DFT results

Q: What does r2SCAN give for Lu_Hf–S_O in baddeleyite-type hafnium dioxide (remark: the host may rearrange around Lu_Hf–S_O(+5); Lu_Hf–S_O(+5) may not be converged; a level of Lu_Hf–S_O may be missing)?
A: The metastable (5+/4+) transition level above the valence band is 1.07 eV.